Computed values

compound, space group, case, functional, surface energy γ [J m-2]
Au3Ag, P63/mmc, "(0001) surface, 7.2 Å film", DFT-PBEsol, 0.95